formula	functional	remark	E_vac − E_F [eV]
Ru(0001) with a 0.25 ML chlorine adlayer	RPBE	the added element's arrangement is assumed	4.76